Computed values

formula & symmetry & system & functional & remark & γ$_{surf}$ [J/m^2] \\
\hline
SrMg$_2$Rh$_2$(100) slab & #127 & 3.9 Å film & hybrid DFT (HSE06) & doubtful: it includes the strain energy of another functional's geometry & 1.13 \\
CaYPt$_2$(110) slab & #225 & 12.1 Å film & DFT (r2SCAN) & - & 1.02 \\